Relaxed structures from a DFT study of interstitial O near the interface of orthorhombic Hf0.5Zr0.5O2(100) on amorphous Al2O3

They can include metastable forms and reference structures, such as a clean host or a free molecule. Learned potentials proposed many of the starting structures, and made any amorphous part.

A periodic cell (Al108Hf50O363Zr50), relaxed in HSE06:
571
Lattice="11.3553 11.343 0 -11.2586 11.343 0 0 0 24.4208" pbc="T T T"
O 7.163 15.298 0.046
O -7.69 8.168 0.123
O 3.621 8.175 0.117
O -3.753 8.658 0.098
O 7.544 8.669 0.104
O -6.824 10.773 0.092
O 4.479 10.782 0.093
O -5.056 12.945 0.094
O 6.252 12.937 0.092
O -4.146 15.309 0.054
O 1.387 3.39 0.167
O -2.677 6.097 0.171
O 1.431 14.728 0.173
O -6.555 15.839 0.23
O 4.754 15.832 0.229
O -2.626 17.445 0.174
O -1.23 10.067 0.394
O -1.177 21.41 0.397
O -0.171 6.456 0.516
O -9.491 10.988 0.513
O 1.799 10.985 0.525
O -2.281 13.528 0.492
O 9.039 13.526 0.505
O -0.118 17.797 0.512
Zr -4.9 11.12 0.947
Zr 6.412 11.109 0.937
Zr -2.438 4.242 1.149
Zr 4.146 6.385 1.056
Zr -9.348 12.98 1.13
Zr 1.96 12.973 1.135
Zr 4.198 17.72 1.057
Zr -0.204 8.308 1.231
Zr -2.391 15.59 1.151
Zr -0.154 19.648 1.231
Hf 1.077 5.063 1.42
Hf 1.126 16.403 1.418
Hf -3.748 7.208 1.505
Hf -8.059 9.732 1.464
Hf 3.246 9.733 1.458
Hf -5.722 14.391 1.465
Hf 5.589 14.383 1.464
Hf -3.702 18.553 1.505
Hf -1.391 11.959 1.55
Hf 9.919 11.957 1.555
O -7.482 13.172 1.801
O 3.825 13.173 1.805
O -3.156 10.961 1.961
O 8.153 10.959 1.962
O -0.659 4.055 2.082
O 1.536 8.612 2.075
O -0.612 15.4 2.082
O 1.584 19.96 2.077
O -5.379 6.187 2.236
O 5.927 6.187 2.236
O -1.858 7.925 2.422
O -1.809 19.269 2.421
O 0.418 1.145 2.491
O 2.796 5.65 2.524
O -6.223 10.224 2.465
O 5.085 10.22 2.461
O 0.46 12.491 2.489
O 2.843 16.992 2.52
O -3.956 14.762 2.563
O 7.353 14.76 2.56
O -7.454 8.009 2.74
O 3.854 8.008 2.735
O -5.208 12.569 2.708
O 6.101 12.566 2.704
O 1.624 3.407 2.789
O -2.942 5.67 2.798
O 1.67 14.75 2.791
O -2.894 17.015 2.8
O -0.759 10.299 2.877
O -0.707 21.64 2.883
O 0.38 6.423 3.094
O -4.21 8.553 3.098
O 7.099 8.551 3.099
O -8.659 10.953 3.118
O 2.646 10.958 3.111
O 0.427 17.77 3.091
O -1.865 13.126 3.207
O 9.447 13.122 3.214
O -6.38 15.301 3.215
O 4.928 15.302 3.209
Zr -2.518 9.66 3.707
Zr 8.79 9.658 3.707
Zr -6.915 11.983 3.727
Zr 4.394 11.983 3.721
Zr -0.16 2.895 3.779
Zr 2.111 7.434 3.786
Zr -0.115 14.239 3.779
Zr 2.158 18.779 3.788
Zr -4.719 5.134 3.862
Zr -4.67 16.477 3.863
Hf 3.072 4.09 4.116
Hf -1.423 6.373 4.074
Hf -5.979 8.656 4.088
Hf 5.328 8.654 4.085
Hf -10.504 10.9 4.106
Hf 0.802 10.901 4.1
Hf -3.7 13.192 4.077
Hf 7.609 13.189 4.074
Hf 3.121 15.433 4.111
Hf -1.375 17.718 4.076
O -3.572 11.125 4.634
O 7.737 11.123 4.633
O -8.067 13.372 4.634
O 3.243 13.374 4.63
O -1.286 4.346 4.67
O -5.851 6.626 4.704
O 5.454 6.622 4.706
O 0.958 8.869 4.654
O -1.236 15.692 4.672
O 1.009 20.212 4.661
O 0.156 1.288 5.128
O 2.417 5.834 5.124
O -2.086 8.108 5.087
O -6.611 10.398 5.118
O 4.697 10.396 5.113
O 0.203 12.632 5.122
O 2.465 17.176 5.115
O -2.037 19.452 5.091
O -4.318 14.884 5.184
O 6.992 14.883 5.178
O 1.321 3.553 5.412
O -3.205 5.836 5.38
O -7.744 8.131 5.392
O 3.563 8.128 5.383
O -0.92 10.375 5.449
O -5.445 12.645 5.379
O 5.863 12.644 5.372
O 1.369 14.896 5.411
O -3.157 17.179 5.382
O -0.869 21.717 5.454
O -0.172 6.584 5.807
O -4.671 8.872 5.798
O 6.635 8.868 5.797
O -9.206 11.101 5.837
O 2.101 11.101 5.826
O -2.407 13.385 5.823
O 8.899 13.381 5.824
O -6.906 15.651 5.84
O 4.406 15.656 5.83
O -0.123 17.93 5.809
Zr -2.555 4.089 6.408
Zr 4.229 6.37 6.408
Zr -0.296 8.637 6.404
Zr -4.797 10.907 6.392
Zr 6.512 10.905 6.389
Zr -9.307 13.135 6.41
Zr 2.001 13.134 6.403
Zr -2.512 15.434 6.413
Zr 4.277 17.713 6.406
Zr -0.249 19.98 6.41
Hf 0.963 5.151 6.724
Hf -3.541 7.43 6.712
Hf 3.26 9.703 6.74
Hf -1.28 11.966 6.725
Hf 10.028 11.965 6.729
Hf -5.765 14.222 6.748
Hf 5.542 14.224 6.737
Hf 1.009 16.494 6.722
Hf -3.492 18.771 6.715
Hf -8.051 9.703 6.751
O -0.726 3.999 7.307
O -5.228 6.283 7.254
O 6.08 6.276 7.257
O 1.533 8.606 7.305
O -2.996 10.843 7.32
O 8.313 10.836 7.321
O -7.479 13.073 7.312
O 3.828 13.081 7.305
O -0.682 15.347 7.312
O 1.577 19.955 7.317
O 0.456 1.12 7.736
O 2.731 5.676 7.707
O 0.502 12.467 7.725
O 7.309 14.766 7.75
O 2.773 17.025 7.689
O -1.783 7.966 7.762
O -6.26 10.216 7.799
O 5.05 10.214 7.79
O -3.998 14.766 7.758
O -1.733 19.306 7.771
O -2.856 5.683 7.984
O -7.412 7.966 8.015
O 3.896 7.966 8.004
O -0.665 10.214 8.04
O -5.119 12.505 8.045
O 6.187 12.506 8.032
O -2.807 17.025 7.99
O -0.615 21.553 8.047
O 1.609 3.399 8.057
O 1.655 14.744 8.055
O 0.384 6.311 8.447
O -4.136 8.535 8.454
O 7.172 8.526 8.453
O -8.617 10.82 8.518
O 2.692 10.826 8.492
O -1.853 13.128 8.483
O 9.456 13.127 8.479
O -6.355 15.336 8.488
O 4.953 15.346 8.475
O 0.431 17.653 8.456
Zr -0.198 2.871 9.049
Zr -4.674 5.168 9.002
Zr 2.124 7.39 9.009
Zr 4.437 11.93 9.045
Zr -0.148 14.216 9.048
Zr -4.63 16.51 9.011
Zr 2.173 18.729 9.013
Zr -2.459 9.723 9.083
Zr 8.841 9.72 9.092
Zr -6.869 11.929 9.056
Hf -10.487 10.81 9.309
Hf 0.83 10.82 9.297
Hf 3.104 4.007 9.368
Hf -1.419 6.403 9.352
Hf -5.918 8.588 9.409
Hf 5.388 8.579 9.407
Hf -3.649 13.197 9.424
Hf 7.651 13.205 9.407
Hf 3.155 15.344 9.36
Hf -1.372 17.742 9.36
O -5.916 6.549 9.828
O 5.377 6.54 9.826
O 0.943 8.817 9.926
O 3.247 13.313 9.942
O -1.222 4.383 9.993
O -3.589 11.175 9.988
O 7.724 11.187 9.978
O -8.056 13.313 9.954
O -1.171 15.726 10.015
O 1.009 20.159 9.96
O 2.453 5.736 10.236
O 2.532 17.083 10.21
O 0.202 1.193 10.307
O 0.253 12.544 10.285
O -4.226 14.942 10.343
O 7.085 14.949 10.327
O -2.004 8.13 10.418
O -1.944 19.466 10.441
O -3.235 5.901 10.541
O -6.564 10.339 10.519
O 4.743 10.338 10.499
O -3.193 17.242 10.54
O -0.995 10.443 10.638
O 10.309 10.43 10.63
O 1.31 3.484 10.719
O -7.773 8.066 10.685
O 3.531 8.063 10.666
O -5.516 12.698 10.724
O 5.793 12.698 10.709
O 1.354 14.834 10.72
O -4.531 8.903 11.018
O 6.794 8.911 10.999
O 8.942 13.398 11.14
O -0.184 6.627 11.176
O 2.11 10.931 11.191
O -2.366 13.372 11.167
O -6.895 15.58 11.223
O 4.424 15.575 11.212
O -0.128 17.969 11.197
O -9.188 10.927 11.255
Zr -9.384 12.915 11.537
Zr 1.91 12.907 11.525
Zr -2.688 4.175 11.644
Zr 4.103 6.28 11.636
Zr 4.176 17.608 11.612
Zr -0.245 8.765 11.652
Zr -4.802 10.865 11.706
Zr 6.501 10.872 11.7
Zr -2.644 15.517 11.653
Zr -0.197 20.1 11.671
Hf 0.796 5.064 11.882
Hf 0.815 16.382 11.907
Hf -3.427 7.426 11.964
Hf -3.377 18.772 11.97
Hf -7.923 9.519 12.147
Hf 3.382 9.544 12.115
Hf 10.03 11.988 12.148
Hf -1.267 11.955 12.184
Hf -5.933 14.084 12.233
Hf 5.365 14.073 12.234
O -5.392 6.832 12.344
O 5.9 6.854 12.329
O -0.863 4.137 12.643
O 2.348 5.942 12.722
O -2.88 10.682 12.72
O 8.417 10.715 12.694
O -0.83 15.457 12.671
O 2.428 17.221 12.684
O 1.501 8.541 12.792
O -7.856 13.337 12.787
O 3.443 13.317 12.757
O 0.378 1.655 12.93
O 0.417 12.978 12.922
O 1.541 19.884 12.904
O -4.155 14.726 12.965
O 7.147 14.731 12.951
O -2.986 5.718 13.092
O -1.632 8.095 13.135
O -0.197 10.356 13.117
O -2.943 17.07 13.082
O -0.166 21.763 13.066
O -6.132 9.789 13.201
O 5.191 9.8 13.163
O -5.176 12.253 13.219
O 6.108 12.274 13.208
O -1.548 19.504 13.204
O -7.486 7.667 13.437
O 3.813 7.705 13.439
O -3.924 8.251 13.843
O 7.375 8.256 13.819
O -1.894 1.989 13.889
Al -0.355 2.999 13.931
O 1.355 3.895 13.881
Al -5.679 7.771 13.903
Al 5.621 7.806 13.889
O 2.86 10.438 13.903
O -1.839 13.316 13.925
O 1.407 15.199 13.882
Al 2.105 7.165 14.048
O -8.458 10.39 13.976
Al -0.297 14.314 13.952
Al 2.207 18.393 14.011
Al -2.641 9.509 14.09
Al 8.581 9.561 14.09
O 4.492 15.087 14.132
O -6.832 15.192 14.106
Al 1.172 21.448 14.142
Al 2.895 2.969 14.183
Al 1.192 9.917 14.2
Al 2.932 14.24 14.186
Al -3.332 14.109 14.376
Al 7.954 14.084 14.36
O 0.404 17.687 14.429
O 0.315 6.377 14.47
Al -3.608 5.757 14.741
Al -1.116 7.37 14.745
O -5.368 6.06 14.795
O 5.969 6.107 14.792
Al -4.859 11.689 14.848
Al -3.509 17.164 14.755
Al -0.942 18.866 14.819
Al 6.366 11.732 14.855
Al -7.086 9.922 15.044
Al 4.196 9.944 15.017
Al 4.506 5.206 15.197
O 7.635 10.586 15.236
Al 4.564 16.449 15.211
O 2.766 5.814 15.349
O 1.568 8.425 15.293
O -3.535 10.557 15.274
O 2.852 17.049 15.323
O 0.599 20.009 15.319
O -3.205 4.156 15.402
Al 0.974 4.964 15.401
O -1.275 9.066 15.408
O -3.132 15.536 15.409
Al 1.037 16.287 15.397
O -6.034 8.501 15.503
O 5.277 8.54 15.487
O -4.261 13.178 15.496
O 7.013 13.196 15.502
O -1.535 20.645 15.531
O -0.497 3.877 15.575
O 0.775 10.982 15.643
O -10.512 11.128 15.631
O 2.369 13.473 15.564
O -8.875 13.592 15.608
O -0.429 15.202 15.596
O 1.852 19.385 15.589
O -2.372 6.608 15.736
O -2.242 18.019 15.731
O -6.244 11.316 15.812
O 4.986 11.36 15.802
O 3.226 9.917 16.535
Al 1.708 12.251 16.514
Al -9.582 12.371 16.525
Al -1.935 4.001 16.643
O -8.056 9.912 16.573
Al -0.287 9.969 16.596
Al -0.163 21.336 16.571
Al -1.866 15.35 16.656
Al 8.361 10.259 16.836
O 4.468 4.918 16.947
Al -5.174 8.137 17.008
Al 6.146 8.177 16.995
Al 2.199 8.625 16.955
Al -3.09 10.305 16.965
O 4.531 16.18 16.967
O -2.203 2.335 17.238
O 1.17 5.227 17.222
Al -3.918 13.344 17.192
Al 7.404 13.297 17.197
O 1.249 16.576 17.222
O -3.44 8.628 17.333
O -2.169 13.686 17.267
Al 2.4 19.998 17.274
O -4.645 6.454 17.433
O 7.859 8.646 17.364
O -1.489 10.911 17.448
O -4.576 17.816 17.411
Al 2.928 5.65 17.477
O 9.909 10.935 17.488
Al -6.951 11.024 17.5
Al 4.331 10.992 17.493
Al 3.011 16.944 17.509
Al -2.74 6.877 17.682
O 7.448 11.598 17.73
Al -2.674 18.258 17.666
O 0.513 1.478 17.785
O 3.073 7.368 17.78
O 0.709 9.161 17.819
O -3.939 11.651 17.761
O -8.455 12.002 17.846
O 0.526 12.726 17.764
O 3.297 18.645 17.844
O -5.938 9.421 17.933
O 5.318 9.408 17.924
O 2.833 11.969 17.856
O 6.549 14.547 17.928
O -4.791 14.589 17.888
Al -5.295 16.225 17.902
Al 6.033 16.181 17.916
O 0.825 20.569 17.879
O -2.323 5.073 17.988
O -2.23 16.449 17.984
Al -1.156 1.238 18.165
Al -1.141 12.558 18.192
O -0.971 7.136 18.271
O -0.893 18.525 18.252
Al 0.221 5.837 18.603
Al 0.278 17.202 18.582
O -6.183 11.658 18.999
O 5.143 11.659 18.957
Al -9.594 12.426 19.193
Al 1.7 12.41 19.185
O 3.104 5.329 19.301
Al 0.046 8.325 19.316
O 3.162 16.64 19.335
Al 0.114 19.687 19.328
Al 6.972 11.41 19.431
O 1.307 18.35 19.447
O 1.21 6.983 19.505
Al -4.357 11.452 19.475
Al -6.303 9.214 19.612
Al 4.989 9.195 19.607
O -3.315 6.802 19.725
O -8.105 9.192 19.75
O -5.386 16.293 19.669
O 5.922 16.283 19.677
O -3.261 18.153 19.728
O -1.141 2.064 19.77
O 1.675 2.824 19.795
O -0.46 4.698 19.764
Al 3.052 7.228 19.764
O 3.216 9.179 19.847
O -1.081 13.445 19.766
O 1.717 14.157 19.771
O -0.39 16.078 19.77
Al 3.149 18.522 19.802
O -6.298 7.488 19.929
O 4.989 7.461 19.87
Al -2.264 5.118 19.961
O -10.758 11.187 20.01
O 0.537 11.185 20.006
Al -2.207 16.486 19.956
O -1.471 8.9 20.142
O -2.507 11.504 20.062
O 8.773 11.467 20.128
O -1.4 20.236 20.165
O -3.18 3.677 20.328
Al 3.046 3.877 20.264
Al 6.321 6.464 20.348
O 6.385 10.008 20.347
O 6.839 12.952 20.345
O -6.808 14.184 20.339
O 4.503 14.16 20.331
O -3.131 15.046 20.313
Al 3.096 15.181 20.276
Al 0.058 3.161 20.41
Al -4.978 6.452 20.359
O -4.909 10.027 20.366
Al 4.533 12.403 20.423
O -4.461 12.984 20.362
Al 0.119 14.531 20.409
O -8.464 11.863 20.5
O 2.845 11.861 20.495
Al -6.792 12.428 20.452
Al -4.982 14.735 20.471
Al 6.328 14.707 20.456
Al -2.67 13.314 20.644
Al -9.241 10.226 20.737
Al -1.061 10.588 20.672
Al 10.245 10.597 20.674
Al 8.623 13.275 20.652
Al 2.063 10.229 20.754
O 0.826 8.933 20.98
O 0.905 20.258 20.981
Al -2.39 7.692 21.15
Al -2.344 19.04 21.154
O -1.975 5.984 21.563
O -1.925 17.334 21.57
O 3.042 7.163 21.818
O 3.104 18.494 21.809
O 2.504 4.29 21.953
O -3.559 8.713 22.033
O 7.749 8.72 22.036
O -6.248 11.645 21.978
O 5.062 11.637 21.966
O 2.548 15.62 21.954
O 0.189 2.744 22.125
O -4.861 6.25 22.093
Al -4.985 10.292 22.121
Al 6.333 10.291 22.098
O 0.241 14.096 22.122
O -4.825 17.607 22.085
O -5.028 14.88 22.285
O 6.268 14.867 22.276
Al 0.274 8.107 22.417
O -8.494 10.071 22.396
O 2.789 10.088 22.423
O 10.312 10.546 22.427
O -1.019 10.555 22.424
O -2.536 13.409 22.412
O 8.766 13.398 22.422
O 0.523 17.704 22.445
Al 0.317 19.462 22.421
O 0.471 6.35 22.455
O -5.999 8.884 22.574
O 5.305 8.892 22.566
Al 2.129 5.898 22.658
Al 2.175 17.234 22.655
Al -7.698 8.534 22.817
Al 3.603 8.547 22.807
Al 1.769 2.969 22.914
O -1.44 7.976 22.897
Al 1.815 14.306 22.924
O -1.393 19.322 22.913
Al -4.698 7.775 23.119
Al 6.601 7.785 23.118
Al -7.621 11.474 23.102
Al 3.695 11.481 23.094
Al -1.245 5.992 23.296
Al -1.195 17.341 23.3
Al -1.138 2.462 23.433
Al -2.46 9.573 23.413
Al 8.849 9.577 23.416
O -3.887 10.857 23.413
O 7.423 10.858 23.405
O -8.545 12.93 23.38
O 2.763 12.929 23.389
Al -1.087 13.81 23.428
Al 7.313 13.842 23.379
Al -3.979 13.851 23.394
Al -5.199 16.335 23.413
Al 6.108 16.324 23.41
O -1.269 4.219 23.786
O 0.807 8.933 23.842
Al 0.236 10.671 23.83
O -1.221 15.566 23.786
O 0.865 20.277 23.845
Al 0.29 22.014 23.834
O -0.172 1.087 24.242
O -0.13 12.432 24.235
O -5.386 6.683 24.338
O 5.925 6.687 24.339
O 2.425 5.828 24.385
O 2.476 17.164 24.379
